Simulation summary

ordered Hf0.5Zr0.5O2 (space group Pc), H(i)–Al(Hf) center, polar orthorhombic phase, Hf and Zr in alternate (001) planes, charge +1, spin 1/2, about C1 symmetry, nucleus: Zr with 7 O at 2.04 to 2.29 Å, 2.28 Å from the atom with the most spin / r²SCAN on HSE06 geometries (remark: a lower, rearranged state exists; the isotropic part lacks core polarization; in a test radical the isotropic part was over 25% off the all-electron value) / anisotropic component (A∥ − A_iso)/2 of the ⁹¹Zr hyperfine tensor: -0.18 MHz
monoclinic ZrO2 (space group P21/c), F on O's site next to Sr on Zr's site, charge 0, spin 1/2, on the O site with 3 Zr at a mean 2.09 Å, about C1 symmetry, nucleus: Zr with 7 O at 2.03 to 2.44 Å, 2.05 Å from the atom with the most spin / HSE (remark: this charge is never the stable one; the isotropic part lacks core polarization) / anisotropic component (A∥ − A_iso)/2 of the ⁹¹Zr hyperfine tensor: 0.81 MHz